Computed values

Compound; Space group; Theory; Mean spins with what they induce (Ni) [μB]
PbCdNiO₄; Imma; r2SCAN+U; 2